Calculated properties

Compound	Space group	Case	Method	Result
MoAg₂Br₆	R3̄	+0.5% uniaxial deformation along [112̄0]	rev-vdW-DF2	total magnetic moment per atom 0.22 μB per atom
Ti₂LaKO₆	Fm3̄m	-	B3LYP	calculated electronic band gap 3.65 eV
ScY₅Sb₆	C2/m	under biaxial strain of -0.75% in the (001) plane	r2SCAN	electronic density of states near the Fermi level (within about 0.4 eV) 0.129 states/eV per atom; energy difference ΔE with respect to the unstrained lattice 1.128 meV per atom; average in-plane stress (σxx + σyy)/2 (tensile > 0) -0.816 GPa
Al₄Te₃S₃	Cm	-	PBEsol	volume 27.2 Å³/atom